Simulation summary

Formula  Case  Method  Remark  Result
amorphous SiO2 surface with a Si-CH3 density of 4.1 nm⁻²  reaction HfCl4 → HfCl3* + Cl* (opening one of the surface's Si-O bonds), 1.45 nm² cell, gas at 10 Pa  transition-state theory on rev-vdW-DF2//r2SCAN+rVV10  this method missed its lab check on sticking probabilities; an unconfirmed saddle; may include the release of crowding strain; one patch of a glass that a learned potential made; the slab may have a lower form; with estimated vibrations  log10 of the net turnover frequency in s⁻¹ at 150 °C, neglecting competing reactions -13.3; log10 of the net turnover frequency in s⁻¹ at 250 °C, neglecting competing reactions -10.7; log10 of the net turnover frequency in s⁻¹ at 350 °C, neglecting competing reactions -8.9; log10 of the net turnover frequency in s⁻¹ at 450 °C, neglecting competing reactions -7.6
amorphous Si3N4 with 4.3 NH2 and 4.3 NH per nm²  reaction [CHO2]* + Ru(EtCp)2 → EtCp* + [CHO2]Ru(EtCp) (Ru(EtCp)2 = bis(ethylcyclopentadienyl)ruthenium) at a full inhibitor layer of HCOOH (bound by HCOOH + NH2* → CHO2* + NH3; 4.3 per nm²), less one molecule per cell,, 1.16 nm² cell, gas at 10 Pa  transition-state theory on optB88-vdW//r2SCAN+rVV10  not checked against measurements; a higher saddle may lie on the way; crowded by its periodic images; from a constrained structure, not a true saddle; its edge-sharing tetrahedra may be unusually reactive; one patch of a glass that a learned potential made; the slab has a lower form; with estimated vibrations  log10 of the net turnover frequency in s⁻¹ at 150 °C, neglecting competing reactions -36.1; log10 of the net turnover frequency in s⁻¹ at 250 °C, neglecting competing reactions -29.3; log10 of the net turnover frequency in s⁻¹ at 350 °C, neglecting competing reactions -24.8
bare (0001) face of ruthenium  reaction HfCl4 → HfCl3* + Cl* at a full inhibitor layer of acetylacetone (enol) (bound by Hacac → C5H7O2* + ½ H2; 2.5 per nm²), less one molecule per cell,, 1.57 nm² cell, gas at 10 Pa  transition-state theory on r2SCAN+rVV10  not checked against measurements; with estimated vibrations  log10 of the net turnover frequency in s⁻¹ at 150 °C, neglecting competing reactions 4.2; log10 of the net turnover frequency in s⁻¹ at 250 °C, neglecting competing reactions 4.1; log10 of the net turnover frequency in s⁻¹ at 350 °C, neglecting competing reactions 4.1
bare (111) face of copper  reaction AlMe3 → C3H8Al* + H* (by C-H scission; AlMe3 = trimethylaluminium) at a full inhibitor layer of butanethiol (bound by BuSH → C4H9S* + ½ H2; 6.1 per nm²), 1.48 nm² cell, gas at 10 Pa  transition-state theory on rev-vdW-DF2//r2SCAN+rVV10  not checked against measurements; a structure isn't fully relaxed; from a constrained structure, not a true saddle; includes a rearrangement of the surface; the final products' energy is unknown; the inhibitors move aside, over an unknown barrier; with estimated vibrations  log10 of the net turnover frequency in s⁻¹ at 150 °C, neglecting competing reactions -35.5; log10 of the net turnover frequency in s⁻¹ at 250 °C, neglecting competing reactions -28.8; log10 of the net turnover frequency in s⁻¹ at 350 °C, neglecting competing reactions -24.2
clean (100)-oriented TiN surface  reaction RuCp2 → C10H9Ru* + H* (by C-H scission, with the H going to the surface's N; RuCp2 = bis(cyclopentadienyl)ruthenium) at a full inhibitor layer of acetic acid (bound by AcOH → C2H3O2* + ½ H2; 5.6 per nm²), 1.78 nm² cell, gas at 10 Pa  transition-state theory on r2SCAN+rVV10  not checked against measurements; a higher saddle may lie on the way; a product has no bond to the surface, and might desorb; the product can fall back, so it assumes a further step that takes 1 s; with estimated vibrations  log10 of the net turnover frequency in s⁻¹ at 150 °C, neglecting competing reactions -40.8; log10 of the net turnover frequency in s⁻¹ at 250 °C, neglecting competing reactions -35.3; log10 of the net turnover frequency in s⁻¹ at 350 °C, neglecting competing reactions -31.6
OH-terminated amorphous HfO2 (6.7 OH nm⁻²)  reaction ethanedithiol → C2H5S2* + H* (by S-H scission; ethanedithiol = 1,2-ethanedithiol), 1.19 nm² cell, gas at 10 Pa  transition-state theory on rev-vdW-DF2//r2SCAN+rVV10  this method missed its lab check on sticking probabilities; one patch of a glass that a learned potential made; the product can fall back, so it assumes a further step that takes 1 s; with estimated vibrations  log10 of the net turnover frequency in s⁻¹ at 150 °C, neglecting competing reactions -4.9; log10 of the net turnover frequency in s⁻¹ at 250 °C, neglecting competing reactions -6.6; log10 of the net turnover frequency in s⁻¹ at 350 °C, neglecting competing reactions -7.7; log10 of the net turnover frequency in s⁻¹ at 450 °C, neglecting competing reactions -8.5
OH-terminated amorphous Al2O3 (7.2 OH nm⁻²)  reaction O-H* + MoCp2H2 → O-MoH2(C5H5)* + CpH (MoCp2H2 = bis(cyclopentadienyl)dihydridomolybdenum) at a full inhibitor layer of acetic acid (bound by AcOH + OH* → C2H3O2* + H2O; 5.4 per nm²), 1.11 nm² cell, gas at 10 Pa  transition-state theory on ωB97M-V//r2SCAN+rVV10  not checked against measurements; one patch of a glass that a learned potential made; the reference layer relaxed to a lower form; the slab has a lower form; with estimated vibrations  log10 of the net turnover frequency in s⁻¹ at 150 °C, neglecting competing reactions -45.6; log10 of the net turnover frequency in s⁻¹ at 250 °C, neglecting competing reactions -37.1; log10 of the net turnover frequency in s⁻¹ at 350 °C, neglecting competing reactions -31.2
bare (110) face of tungsten  reaction Ta(NMe2)5 → Ta(NMe2)4* + NMe2* (Ta(NMe2)5 = pentakis(dimethylamido)tantalum) at a full inhibitor layer of aniline (bound by aniline → C6H6N* + ½ H2; 2.0 per nm²), less one molecule per cell,, 1.48 nm² cell, gas at 10 Pa  transition-state theory on optB88-vdW//r2SCAN+rVV10  not checked against measurements; a lower path may exist; a product has no bond to the surface, and might desorb; the product can fall back, so it assumes a further step that takes 1 s; with estimated vibrations  log10 of the net turnover frequency in s⁻¹ at 150 °C, neglecting competing reactions -3.3; log10 of the net turnover frequency in s⁻¹ at 250 °C, neglecting competing reactions -6.2; log10 of the net turnover frequency in s⁻¹ at 350 °C, neglecting competing reactions -8.1
OH-terminated amorphous TiO2 (4.1 OH nm⁻²)  reaction [C2H3O2]* + Hf(NMe2)4 → NMe2* + [C2H3O2]Hf(NMe2)3* (Hf(NMe2)4 = tetrakis(dimethylamido)hafnium) at a full inhibitor layer of acetic acid (bound by AcOH + OH* → C2H3O2* + H2O; 4.1 per nm²), less one molecule per cell,, 1.46 nm² cell, gas at 10 Pa  transition-state theory on optB88-vdW//r2SCAN+rVV10  not checked against measurements; one patch of a glass that a learned potential made; other bonds change too; the product can fall back, so it assumes a further step that takes 1 s; with estimated vibrations  log10 of the net turnover frequency in s⁻¹ at 150 °C, neglecting competing reactions -1.7; log10 of the net turnover frequency in s⁻¹ at 250 °C, neglecting competing reactions -5.0; log10 of the net turnover frequency in s⁻¹ at 350 °C, neglecting competing reactions -7.3